Simulation summary

ωB97M-V//ωB97X-D3(BJ) run on dissociative electron attachment to gas-phase GaCl2I yielding GaClI⁻ + Cl (remark: not checked against measurements) finished: minimum energy thermochemically required for the reaction at 0 K = 0.85 eV
HSE06 hybrid DFT run on vacancy on an O site in a stack of amorphous HfO2 with TaN(001) electrodes on both sides, 3.8 Å from the electrode's outer plane at interface 1, in the amorphous HfO2, at a site bonded to 3 Hf, 8.0×10¹³ per cm² (remark: one site in one model) finished: Bader charge transfer from defect to electrode, in electrons gained by the electrode = 0.01, shortest distance between Hf atoms across the vacancy = 3.09 Å
HSE06 hybrid DFT run on H interstitial in amorphous InGaZnO4, 168-atom sample no. 5, Fermi level at the conduction band minimum, against ½H2 (remark: a learned potential made the glass; not checked against measurements) finished: formation energy of the energetically most favourable site, charge +1 = -0.98 eV, formation energy of the charge -1 defect at its most stable site, with only hydrides counted in the -1 state = 0.54 eV
rev-vdW-DF2 run on CCCCHCHCH ring adsorbed on Mo(321) (remark: this method missed its lab check) finished: E_f (vs. CH4(g), H2(g)) = 5.32 eV
PBE0-D3(BJ)//ωB97X-D3(BJ) run on gas-phase dissociation Mo(NtBu)F2 → Mo(NtBu)F + F (remark: not checked against measurements) finished: BDE(0 K) = 5.21 eV
r2SCAN meta-GGA run on amorphous Ga-Zn-O with Ga:Zn = 1:1, Ga atom (neighbours O at 1.81, 1.86 and 1.89 Å; nearest metal Zn at 2.54 Å; 2.2 Å from the defect) with the most spin in its sphere at an O vacancy holding one H (charge 0; as H on metal; the missing O was bonded to 1 Ga and 3 Zn; nearest metals Zn at 1.7 Å, Zn at 2.0 Å, Ga at 2.2 Å, Zn at 2.7 Å and Ga at 3.3 Å) (remark: a learned potential made the glass; this form is never the stable one in HSE06) finished: s-orbital spin population in the atom's PAW sphere = 0.076 electrons, p-projected spin density integrated over the atomic PAW sphere = 0.088 electrons, net spin of d character in the atom's projector augmented-wave sphere = 0.022 electrons
r2SCAN+rVV10 run on polar orthorhombic (Pca21) Hf0.5Zr0.5O2 with Ce on 3.12% of the cation sites, stress-free, one quasi-random Zr16Hf15CeO64 cell, uniform polarization reversal with the polar and spacer layers swapping roles (remark: not checked against measurements) finished: total energy change on polarization reversal with the dopant configuration frozen = -0.5 meV per formula unit, c-axis spontaneous polarization, half the polarization change on switching = 52.7 μC/cm2
RPBE run on TiSi2 (Cmcm, no. 63), jump of one matrix silicon atom into an adjacent vacant silicon site, 3.15 Å jump with fractional vector 0, -0.19, 0.5, from the 4c Si site whose nearest neighbor is Si at 2.38 Å to the 4c Si site whose nearest neighbor is Si at 2.51 Å (remark: not checked against measurements) finished: saddle-point energy relative to the initial state = 1.47 eV, reverse migration barrier = 1.73 eV
RPBE ΔSCF on r2SCAN+rVV10 geometries run on pristine CoSi2(111) terminated by a complete Si–Co–Si triple layer, C atom (in C6H16NSi; bonded to 3 H and C; one of 4 alike) of reacted SiH3(NiPr2) (split into C6H16NSi (on Co and Si) and H (on Co and Si)), coverage 0.91 per nm² (remark: its lab check passed, but had no case like this; other products may be lower) finished: BE(C 1s) relative to the Fermi edge with single-line experimental calibration = 284.39 eV
r2SCAN+rVV10 on rev-vdW-DF2 geometries run on adsorbate-free Cu(100) surface, ordered monolayer of the carboxylic acid C11H5F17O2 (R-COOH → RCOO* + ½ H2, R = 1H,1H,2H,2H-perfluorodecyl), 3.16 molecules per nm², 1 per cell (remark: not checked against measurements) finished: per-molecule reaction energy ΔEr (from the uncoated surface and gaseous reactant, ΔEr < 0 favorable) = -1.87 eV, Φ_bare = 4.66 eV
r2SCAN+rVV10 run on Ge- and Ti-codoped o-Hf0.5Zr0.5O2 (Pca2₁), Ge at 6.25% and Ti at 6.25% of the cation sublattice, stress-free, one quasi-random Hf14Zr14Ge2Ti2O64 cell, single domain, axis 1 the long one and 3 along the polarization as counted from fluorite (remark: not checked against measurements; uncertain, as one strain is very soft) finished: d31 = -11.2 pm/V, d32 = -2.3 pm/V, d15 = -8.7 pm/V, d24 = 10.3 pm/V
r2SCAN (VASP) run on Ge (Fd-3m, no. 227), Bi substituting for Ge at an intrinsic stacking fault (ISF) on (111), charge +1 (remark: not checked against measurements) finished: segregation energy at the site closest to the fault plane (negative = bound) = -0.078 eV
ωB97M-V/SMD//B3LYP-D4 with no outer waters run on aqueous conversion of [Fe(CN)5(H2O)]³⁻ (octahedral, singlet, ligand bound by 5 C) to [Fe(CN)5]³⁻ (square pyramidal, singlet, ligand bound by 5 C), balanced by liquid water; ligand, in any protonation state: cyanide (remark: not checked against measurements; a species may have a lower form) finished: standard Gibbs free energy change at 25 °C = 30.0 kJ/mol
GGA-PBEsol run on CaSi (Cmcm, no. 63), random distribution of calcium vacancies, 6.2 per 100 lattice sites, or 12% of the Ca sites finished: typical nearest-neighbor distance d(Ca–Ca) = 3.54 Å, typical nearest-neighbor distance from Ca to Si = 3.02 Å, typical nearest-neighbor distance d(Si–Si) = 2.40 Å
DFT-LDA run on (Al, Li) co-doped rutile TiO2 (1 Ti-site Al and 1 interstitial Li in 8 f.u.), lowest arrangement found, stress-free, space group P1, the ideal rutile cell's axes a ≤ b (remark: not checked against measurements; the cell is polar, so this may be a frozen ferroelectric's response; undoped rutile TiO2 comes out much too soft; includes local shifts around the defects) finished: polarization P from ionic displacements and formal charges = 6.3 μC/cm2
r2SCAN meta-GGA run on amorphous multicomponent oxide with In, Ga and Zn cations in a mole ratio of 2:1:2, O atom (bonded to 2 In, 1 Ga and 1 Zn; 3.03 Å from the defect) at interstitial H (charge -1; as H on metal; nearest metals Ga at 1.7 Å, Ga at 1.8 Å, In at 2.7 Å, Zn at 3.0 Å and Ga at 3.3 Å) (remark: such values missed their lab check; a learned potential made the glass; usually not the lowest form at this charge) finished: ¹⁷O QCC (C_Q) = 1.74 MHz, quadrupolar asymmetry parameter ηQ = 0.53
r2SCAN+rVV10 run on pseudomorphic Os on Zr(0001), 3 monolayers (remark: the slab's magnetism may be an artefact) finished: electron work function = 4.69 eV, minimum interatomic distance between the first monolayer and substrate Zr = 2.72 Å, absolute Hirshfeld spin moment per atom of the top layer = 1.54 μB, d-band center of the top layer relative to the Fermi level = -1.66 eV
r2SCAN+rVV10 run on free-standing HfO2 slab (parent phase: polar orthorhombic Pca21, orientation: (100), cation layers: 6), polar axis c, with 4 H2O taken up on each face per 25 Å² cell (remark: not checked against measurements; some molecules are loosely bound and turn easily; sensitive to the arrangement of H) finished: abs. face-to-face vacuum-level offset = 0.01 eV, ionization energy shift with respect to the bare film (referenced to the bulk band edge, average of both faces) = -2.40 eV
r2SCAN on r2SCAN+rVV10 geometries run on bare TiN(100), surface Ti atom (bonded to 5 N, and to S of the adsorbate; 0.1 Å below the adsorbate-free surface's top heavy atom) beside intact adsorbed thiophene, coverage 0.86 per nm² finished: ground-state q_Bader(Ti) = 1.85 e, Q_Bader of Ti (final state, incl. core-hole charge) = 1.47 e
r2SCAN ΔSCF on HSE06 geometries run on orthorhombic HfO2(100) on amorphous Al2O3, Hf atom (bonded to 7 O at 2.04 to 2.28 Å; 6.4 Å into the orthorhombic HfO2 from the interface) in a stack (remark: atoms' shifts narrowly missed their lab check; one small model of the interface; the frozen core made Hf's shifts 21% too large in test molecules) finished: Hf 4f core-level shift relative to the mean binding energy inside orthorhombic HfO2 = 0.02 eV
PBE0-D3(BJ)//ωB97X-D3(BJ) run on F⁻ + SeH⁺ ion-pair channel of gas-phase SeHF under electron impact (remark: not checked against measurements) finished: minimum energy thermochemically required for the reaction at 0 K = 9.76 eV
r2SCAN+rVV10 run on a-Al2SiO5, reaction Si-O + NH3 → Si-NH2 + H-O of one molecule with one Si-O bond, at one 1.57 Å bond picked as typical, with the attacked Si bonded to 4 O, and the leaving O to 1 Si and 1 Al at an angle of 162° to the bond (remark: barely checked against measurements; a learned potential made the glass; other bonds change too; probably about 0.2 eV too low, to judge by coupled cluster on molecules; the search is unsure in glasses with a metal; includes the molecule's move from another atom, where it may react more easily; the attacked bond doesn't fully break) finished: activation energy Ea from the lowest-energy pre-reaction state at the bond = 3.80 eV
r2SCAN+rVV10 run on a free-standing (001) film of 6 cation layers cut from monoclinic (P21/c) ZrO2, at -3% biaxial strain, bare (remark: not checked against measurements) finished: effective CN in cation plane 1, numbered from the surface inward and averaged over both faces = 4.8, effective CN in cation plane 2, numbered from the surface inward and averaged over both faces = 6.0, effective CN in cation plane 3, numbered from the surface inward and averaged over both faces = 6.3
r2SCAN on r2SCAN+rVV10 geometries run on free-standing wz-ZnO(0001) (bulk space group P6_3mc, thickness of 4 cation layers), 2×2 cell, with 2 × (OH⁻ added on the positive face and H⁺ added on the negative face) per 36 Å² cell (remark: not checked against measurements) finished: γ_surf (mean of both faces, relative to the crystal and free H2O at 0 K) = 0.49 J/m2, energy above the bulk hexagonal wurtzite phase (P63mc) plus free H2O at 0 K = 138.6 meV per cation
r2SCAN-D4/SMD//B3LYP-D4 with no outer waters and a literature proton hydration energy run on H⁺ release from aqueous [Cu(H2O)4]⁺ yielding dissolved [Cu(OH)(H2O)] plus 2 H2O (remark: the same calculation in ωB97M-V/SMD missed its lab check; the method's mean absolute error on like measurements is 4.0 log units) finished: pKa value at 25 °C = 5.3
r2SCAN+rVV10 on rescaled rev-vdW-DF2 geometries run on Ga in place of one Mo atom 4.6 Å below the Mo/Si-terminated tetragonal MoSi2(110) surface (remark: the same calculation in rev-vdW-DF2 missed its lab check on pure metals) finished: substitutional incorporation energy (Ga source: gaseous GaH3 minus 3/2 H2, Mo sink: crystalline Mo) = 2.96 eV
r2SCAN + Landauer transport run on interstitial N at the L1_2 Al3Sc Σ5 (210)[001] symmetric tilt grain boundary, 0.89 solute atoms per nm² (remark: this method missed its lab check on pure metals' clean boundaries; may not be converged) finished: added area-specific resistance vs. the undoped boundary = 0.040 fΩ m², area-normalized resistance = 1.58 fΩ m², mean electron reflection probability = 47.6 %, Landauer conductance divided by cross-sectional area = 0.3016 ×10¹⁵ S/m²
transition-state theory on HSE06-D3(BJ)//r2SCAN+rVV10 run on (101) surface of α-cristobalite SiO2 at a coverage of 4.9 OCH3 nm⁻², reaction aniline → NHPh* + H* (by N-H scission, opening one of the surface's Si-O bonds), 1.63 nm² cell, gas at 10 Pa (remark: r2SCAN+rVV10 missed its lab check on sticking probabilities; with estimated vibrations) finished: log10 of the surface reaction rate constant relative to the adsorbed state, k in s⁻¹, T = 250 °C = -10.4
rev-vdW-DF2//r2SCAN+rVV10 run on clean Si(001)-2×1, strained by +3.0% in its plane, reaction Ge2H6(g) → GeH3* + GeH3* (dissociative adsorption; the two halves go to facing atoms of two dimer rows) at whichever two nearby dimer atoms give the lowest path (bare Si and bare Si), 2.51 nm² cell (remark: not checked against measurements) finished: ΔE_ads before reaction (negative if bound) = -0.67 eV, energy of reaction from isolated reactants to product, at the best site identified = -2.42 eV
r2SCAN meta-GGA run on amorphous Ga2O3, O atom (neighbours Ga at 1.86 Å (which has 4 O), Ga at 1.89 Å (5 O), Ga at 1.94 Å (5 O)), defect-free, quenched sample 1 (remark: not checked against measurements; a learned potential made the glass) finished: O 1s binding energy shift without final-state effects, relative to the O average in the defect-free film = 0.36 eV
r2SCAN+rVV10 run on Ru(0001) with its terrace covered by 1.0 Cl per nm², etch step *RuCl + *Cl → RuCl2(g) (the Ru is an adatom, and takes Cl from the terrace), 1.01 nm² cell finished: q_Bader(Cl, reacting atom) at the TS = -0.51 e
r2SCAN+rVV10 run on freestanding rutile-type SnO2 (P42/mnm) nanosheet with (001) faces and a thickness of 5 cation layers, bare (remark: not checked against measurements; the k-mesh can miss a band edge) finished: Eea relative to the bulk conduction-band edge (mean of both sides) = 4.96 eV